Simulation summary

r²SCAN+rVV10 gives a surface Cu atom (bonded to 9 Cu, and to Si of the adsorbate; level with the adsorbate-free surface's top heavy atom; one of 2 alike) beside reacted SiH3(OH) (split into H3OSi (on Cu) and H (on Cu)) on clean Cu(111) (coverage 1.14 per nm²) (remark: other products may be lower) a min. Cu-Cu bond distance of 2.48 Å, a longest Cu–Cu bond length of 2.57 Å and a d(Cu–Si_ads) of 2.47 Å.